beta-Si$_3$N$_4$, $\mathrm{Hf_{Si}}$-$\mathrm{O_{i}}$ associate, net spin moment: 1 μB for charge -1, 0 μB for charge -2, metastable defect configuration for charge -1; r²SCAN + one-dimensional multiphonon theory with HSE06 coupling (remark: one charge is never the lowest (negative U); from an extrapolated curve; other routes probably dominate; near or past the s-wave limit, so it only shows fast capture; such values missed their lab check badly, and real capture can be far faster); hole capture cross section by direct multiphonon emission at room temperature for the defect in charge state -2 8.7e-14 cm²
ZnGaInO$_4$ (space group P2/m), $\mathrm{Sn_{Ga}}$-$\mathrm{Vac_{Zn}}$ associate, cation-ordered structure, total magnetic moment 1 μB for q = 0 and 0 μB for q = -1; HSE06 + one-dimensional multiphonon theory (remark: one charge is never the lowest (negative U); the carrier changes its orbital on the way; from an extrapolated curve; near or past the s-wave limit, so it only shows fast capture; such values missed their lab check badly, and real capture can be far faster); hole capture cross section by direct multiphonon emission at room temperature for the defect in charge state -1 6.7e-13 cm²; hole capture cross section by direct multiphonon emission at 150 K for the defect in charge state -1 1.5e-12 cm²; hole capture cross section by direct multiphonon emission at 450 K for the defect in charge state -1 3.9e-13 cm²; direct multiphonon hole capture coefficient at room temperature for the defect in charge state -1 5.4e-06 cm³/s; activation energy of the hole capture cross section near 300 K for charge state -1 -0.03 eV
rutile TiO$_2$, $\mathrm{Os_{Ti}}$, total magnetization (μB): 2 for q = 0, 1 for q = -1; HSE06 + one-dimensional multiphonon theory (remark: the carrier changes its orbital on the way; depends on the cell's size; from an extrapolated curve; such values missed their lab check badly, and real capture can be far faster); direct non-radiative multiphonon capture cross-section for electrons at room temperature, defect initially in charge state 0 1.6e-16 cm²; direct non-radiative multiphonon capture cross-section for electrons at 150 K, defect initially in charge state 0 2.4e-16 cm²; direct non-radiative multiphonon capture cross-section for electrons at 450 K, defect initially in charge state 0 1.2e-16 cm²; electron trapping coefficient at room temperature via direct multiphonon emission, trap charge state 0 prior to capture 1.9e-09 cm³/s; activation energy of the electron capture cross-section near 300 K, charge state 0 -0.02 eV
AlN, $\mathrm{O_{N}}$-$\mathrm{H_{i}}$ associate, net spin moment: 0 μB for charge +2, 1 μB for charge +1, metastable defect configuration for charge +2; r²SCAN + one-dimensional multiphonon theory with HSE06 coupling (remark: one charge is never the lowest (negative U); the pair isn't bound at some charges; the carrier changes its orbital on the way; one vibration describes it poorly; from an extrapolated curve; near or past the s-wave limit, so it only shows fast capture; such values missed their lab check badly, and real capture can be far faster); direct non-radiative multiphonon capture cross-section for electrons at room temperature, defect initially in charge state +2 1.1e-13 cm²
alpha-Al$_2$O$_3$, $\mathrm{Al_{i}}$, total magnetization (μB): 0 for q = +3, 1 for q = +2; DD-r²SCAN + one-dimensional multiphonon theory with HSE06 coupling (remark: one charge is never the lowest (negative U); from an extrapolated curve; other routes probably dominate; near or past the s-wave limit, so it only shows fast capture; such values missed their lab check badly, and real capture can be far faster); direct non-radiative multiphonon capture cross-section for electrons at room temperature, defect initially in charge state +3 4.2e-13 cm²